Crystal  Symmetry  Case  Method  Result
defect chalcopyrite zinc gallium telluride  -  -  r2SCAN+rVV10  mean phonon frequency ⟨ω⟩ for Zn atoms 137 1/cm; mean phonon frequency ⟨ω⟩ for Ga atoms 163 1/cm; mean phonon frequency ⟨ω⟩ for Te atoms 109 1/cm
hexagonal VWSe2S2  P-6m2  -  r2SCAN+rVV10  √⟨u_c²⟩ of V at 298 K 0.096 Å; √⟨u_⊥c²⟩ of V at 298 K 0.070 Å; √⟨u_c²⟩ of W at 298 K 0.076 Å; √⟨u_⊥c²⟩ of W at 298 K 0.059 Å; √⟨u_c²⟩ of Se at 298 K 0.091 Å; √⟨u_⊥c²⟩ of Se at 298 K 0.080 Å
monoclinic TiGeSi  C2/c  evaluated at temperature T = 300 K  r2SCAN  heat-carrier mean free path (median) 35 nm; median heat-carrier speed 3.5 km/s; median τ of heat-carrying phonons 9.4 ps
γ2-Mn5Al8  -  -  r2SCAN  mean phonon frequency ⟨ω⟩ for Mn atoms 199 1/cm; mean phonon frequency ⟨ω⟩ for Al atoms 258 1/cm